crystal; space group; functional; remark; volume per atom [Å3/atom]
YAuO; P4/nmm; MACE-MPA-0 (machine-learned potential); -; 18.1
Pb₃SSe₂; P2₁/m, #11; hybrid DFT (HSE06); -; 28.4
Sc₆AsS₅; C2/m, #12; PET-MAD-S 1.6 (machine-learned potential); -; 18.2
Cd2HgS2Se; Cmc21; DFT (LDA); -; 24.8
Cd3Zn2S5; C2; Stillinger-Weber (force field); -; 22.7
ordered In₀.₂₅Al₀.₇₅Sb; Cm, #8; BEEF-vdW; -; 32.1
Ba₂HfSe₄ (barium hafnium selenide); P2₁/m, #11; DFT (r2SCAN); -; 33.8
Ta₃TiMo₅ intermetallic; Cm, #8; DFT (PBEsol); -; 16.0
SnPbSi₆C₄Ge₄; Amm2, #38; MACE-MPA-0 (machine-learned potential); doubtful: it relaxed to a cell whose proportions differ from the given one's by over 8%; 17.0
full-Heusler HfPd₂Sn; -; DFT (r2SCAN); -; 17.6
PbHf₂ZrO₇ (lead hafnium zirconium oxide); P2₁/m, #11; SevenNet-l3i5+D3(BJ) (machine-learned potential); -; 14.7
TaPt₈ intermetallic; I4/mmm, #139; DFT (PBEsol); -; 15.2